Sn-for-Al substitution at the Σ5 (310)[001] symmetric tilt grain boundary in RuAl of CsCl type (Al-site substitution, d = 2.5 Å from the GB plane, GB area per solute 0.84 nm²) was studied in r2SCAN meta-GGA (remark: not checked against measurements), where its ΔE<sub>seg</sub> from a substitutional site in bulk RuAl (negative = attractive) equals 0.18 eV.